First-principles data

perovskite gadolinium chromite, ion: O, by: vacancy, directions: 1 by a search for hops corrected in HSE06 (with a learned potential, which alone relaxed some or all structures) (remark: here with no correction for the supercell's size) → activation energy for oxygen migration by the vacancy mechanism along the most favourable path, calculated with HSE06 0.95 eV